DFT results

Compound  Space group  System  Theory  Result
Ta$_{3}$W$_{4}$Mo  P4/mmm  Nb$_{\mathrm{Ta}}$ center (site 2 of 2), 1 out of 12  DFT-HSE06  substitution energy E$_{sub}$ 0.13 eV
Y4S3O4  Amm2  -  DFT-PBEsol  formation energy from the elements -3.00 eV/atom
Ti$_{2}$Pt$_{2}$In  -  (100) slab, slab thickness of about 7 Å, indexed in the ordered cell, Pt atoms nearest the surface replaced with Cu  DFT-PBEsol  DOS near E$_{F}$ (about ±0.2 eV) 1.096 states/eV per atom; spin polarisation of the electronic states near the Fermi level -3.01 %; maximum local spin moment 0.135 Bohr magnetons
Sr$_{3}$Ir$_{2}$Ga$_{4}$  C2/m  -  DFT-r2SCAN  DOS near E$_{F}$ (about ±0.4 eV) 0.558 states/eV per atom
La$_{2}$AsSe  I4$_{1}$/amd  neutral V$_{\mathrm{Se}}$ center, 32-atom host supercell, chemical potentials taken from the elemental phases  DFT-r2SCAN  energy of formation 5.20 eV
Ca$_{5}$Pd$_{2}$Ge  Fmmm  Cu$_{\mathrm{Pd}}$ center, 1 out of 8  DFT-HSE06  substitution energy E$_{sub}$ 1.50 eV
LaTa$_{2}$Ir$_{2}$  I4/mmm  -  DFT-HSE06  C33 207.5 GPa; C44 52.96 GPa; Poisson's ratio from the Hill-averaged bulk and shear moduli 0.333
CoCu$_{3}$In$_{6}$  P3m1  -  r²SCAN+rVV10  DOS near E$_{F}$ (about ±0.2 eV) 0.308 states/eV per atom